Simulation summary

formula	space group	system	functional	substitutional energy [eV]
TiTaC	R3m	Sn substituting for Ta (site 1 of 2), 1 in 8	DFT-HSE06	3.0